Formula, Symmetry, Case, Theory, Result
IrNi, #187, -, r²SCAN, mean Ni Bader volume 10.3 Å3; mean Ir Bader volume 15.3 Å3
RhNiLi4O6, #5, -, r2SCAN+U, formation enthalpy -1.63 eV/atom
Ir3RhCr, #8, Mössbauer hyperfine parameters of 193Ir, r²SCAN, mean IS (vs. metallic Ir) 0.58 mm/s
SnAl2Zn2, #139, -, r²SCAN, wavelength of the reflectance dip 740 nm; reflectance at the dip 76 %
hulsite (Fe3O5B), -, -, r2SCAN+U, Bader partial charge averaged over Fe sites 1.63 e; Bader partial charge averaged over B sites 2.41 e; Bader partial charge averaged over O sites -1.46 e
Au2Ca4Ge, #166, -, r²SCAN, bare Drude plasma energy 3.17 eV; lowest bare plasma energy over all polarisations 3.12 eV; lowest bulk plasmon energy 11.26 eV; localized surface plasmon resonance quality factor −ε1/ε2 at 633 nm 0.38; total solar absorptance of an opaque surface 40 %; visible light transmittance of a 10 nm film 31 %
CrMnTlS3, #11, -, r²SCAN, abs(m_spin) on Mn (SOC) 3.81 μ_B; abs(m_spin) on Cr (SOC) 2.72 μ_B
CaSrSi4, #164, -, r²SCAN, "bare plasma frequency ωpl 2.95 eV; rms band velocity at the Fermi level 6.70 ×10⁵ m/s; interconnect figure of merit ρλ 39.5 ×10⁻¹⁶ Ω m²; ħω_p,min 2.33 eV; maximum plasma energy ħω_p 3.21 eV; resistivity–mean free path product along the best axis 33.3 ×10⁻¹⁶ Ω m²"
Na3TcF8, Pm-3m, -, r²SCAN, mean atomic volume 11.8 Å³ per atom
Ga2Sr3As4, #15, -, r2SCAN+rVV10, elastic stiffness C11 92.7 GPa; elastic stiffness C12 23.1 GPa; elastic stiffness C13 32.9 GPa; elastic stiffness C22 116 GPa; elastic stiffness C23 25.9 GPa; elastic stiffness C33 78.3 GPa
Fe3Cr2SnP6O24, #1, -, r2SCAN+U, first-neighbor distance r(P–O) 1.51 Å; first-neighbor distance r(Fe–O) 1.91 Å; first-neighbor distance r(Sn–O) 1.97 Å; first-neighbor distance r(Cr–O) 2.05 Å
PdCaTeO6, #163, -, r²SCAN, shear elastic modulus 56.2 GPa; E-modulus 145 GPa; Poisson's ratio ν 0.29; ρ_calc 5.28 g/cm^3; bulk modulus under hydrostatic loading 102 GPa; universal anisotropy index A^U 0.66